First-principles data

Q: What does r2SCAN give for Rb3SrPu2O9 (Cm)?
A: The E_hull is 29 meV/atom, the cohesive energy (E_coh) is 4.92 eV atom⁻¹, the crystallographic density Dx is 6.42 g/cm³ and the ΔHf (incl. SOC) is -2.590 eV atom⁻¹.

Task: estimate the r2SCAN result for Sn2Ga3RhSc3 (P-62m, hexagonal).
Answer: formation energy from the elements -0.69 eV atom⁻¹

Task: estimate the r2SCAN result for ZnIrNb (P-62m, hexagonal).
Answer: ε″ (interband, 3 eV) 19 and ε″ (interband, 5 eV) 12

Task: estimate the r2SCAN+U result for Fe4Cu3ErO12 (Im-3, cubic) (remark: 4f levels left out; 4f moments left out).
Answer: calculated change in the smallest direct energy gap per unit volumetric strain 1.74 eV, logarithmic volume derivative of the magnetic moment 0.14 and bulk modulus B 213 GPa